an O vacancy with 2 N in place of 2 O beside it near the interface of amorphous HfO2 on amorphous SiO2, 1.2 Å into the amorphous HfO2 from interface 1 by r2SCAN meta-GGA (remark: one site in one model; a nearby site is lower; a lower state of another sort isn't counted; the same calculation in HSE06 missed its lab check) -> ε(0/-1) − E_VBM, a-HfO2 3.44 eV